Calculated properties

## PtSn₂(111) (Fm3̄m) on an InSe(0001) (R3m) substrate
r2SCAN+rVV10 with HSE06 band edges results
remark: this method failed a lab check: a barrier's change between two metals on one substrate
electron barrier: -0.10 eV
hole barrier: 1.22 eV

## Ge in place of Si at the interface of C49-TiSi2(010) on Si(001), 1.69×10¹⁴ per cm²
HSE06 results
remark: an idealized interface; the same calculation in r2SCAN failed its lab check
electron barrier: 0.54 eV
hole barrier: 0.61 eV

## PtSi(101) (Pnma) on a BaSrTi₂O₆(100) (I4mm) [perovskite (110)] substrate
r2SCAN+rVV10 with HSE06 band edges results
remark: this method failed a lab check: a barrier's change between two metals on one substrate
electron barrier: 0.06 eV
hole barrier: 3.24 eV

## VTe₂/1L ZrSe₃
r2SCAN+rVV10 with HSE06 band edges results
remark: this method failed a lab check: a barrier's change between two contacts, against spectra
electron barrier: 0.389 eV
hole barrier: 0.835 eV

## ScCu₂Ga/AlGaAs₂(110)
r2SCAN with HSE06 band edges results
remark: this method failed its lab check
electron barrier: 0.69 eV
hole barrier: 1.05 eV

## Pm-3m TbZn(110) on P-4m2 InGaP2(100) [zincblende (110)]
r2SCAN+rVV10 with HSE06 band edges results
remark: this method failed a lab check: a barrier's change between two metals on one substrate; 4f levels left out
electron barrier: 0.65 eV
hole barrier: 1.13 eV

## VCoSi/GaP(100)
r2SCAN with HSE06 band edges results
remark: this method failed its lab check
electron barrier: 1.24 eV
hole barrier: 0.99 eV

## NiAs/Ge(110)
r2SCAN with HSE06 band edges results
remark: this method failed its lab check
electron barrier: 0.58 eV
hole barrier: 0.07 eV

## SrVO3 on 4H-SiC(000-1)
r2SCAN with HSE06 band edges results
remark: this method failed its lab check
electron barrier: 2.30 eV
hole barrier: 0.83 eV

## Mg₀.₅Ti₀.₅O₁.₂₉N₀.₁₄ gate dielectric on SiGe₃
r2SCAN with hybrid band edges results
remark: a learned potential made the glass; this method failed its lab check
electron barrier: 1.401 eV
hole barrier: 2.536 eV

## Ni in place of Mo at the interface of MoSi2(110) on Si(001), 1.12×10¹⁴ per cm²
HSE06 results
remark: another sort of site lies lower; an idealized interface; the same calculation in r2SCAN failed its lab check
electron barrier: 0.89 eV
hole barrier: 0.26 eV

## SrVO₃/SiGe(100)
r2SCAN with HSE06 band edges results
remark: this method failed its lab check
electron barrier: 0.69 eV
hole barrier: 0.34 eV

## Co(101̄0)/1L GaSe
r2SCAN+rVV10 with HSE06 band edges results
remark: this method failed a lab check: a barrier's change between two contacts, against spectra
electron barrier: 0.759 eV
hole barrier: 2.229 eV

## ZrSi₂/InP(110)
r2SCAN with HSE06 band edges results
remark: this method failed a lab check: a barrier's change between two contacts on one III–V crystal; this method failed a lab check: a barrier's change between two nitrides or other such compounds on Si or Ge
electron barrier: -0.15 eV
hole barrier: 1.48 eV

## Ag/3C-SiC(100)
r2SCAN with HSE06 band edges results
remark: this method failed its lab check
electron barrier: 0.50 eV
hole barrier: 1.73 eV
lab value: Ag on SiC (3C): Schottky barrier for electrons = 0.4 eV (n-type, as-deposited contact); Ag on SiC (6H): Schottky barrier for holes = 1.15 eV (p-type, photoresponse)

## HfSi₂/Si(100), with interfacial Mg
r2SCAN with HSE06 band edges results
remark: this method failed its lab check
electron barrier: 0.40 eV
hole barrier: 0.72 eV